DFT results

Calculations on the (111) surface of BaIrAs2 in C2/m with r2SCAN yield a specific surface energy of 0.7 J/m^2.
Calculations on a N$_3$H$_{12}$MgZn$_4$In$_2$F$_{15}$(11-2) slab in C2 with r2SCAN yield a specific surface energy of 0.4 J/m^2.